Simulation summary

## orthorhombic InSr$_{12}$Zn$_5$ (Immm)
r2SCAN results
states at the Fermi level per eV per atom of its element (Sr 4d): 0.63
states at the Fermi level per eV per atom of its element (Zn 3d): 0.004
states at the Fermi level per eV per atom of its element (In 5s): 0.018
states at the Fermi level per eV per atom of its element (In 5p): 1.16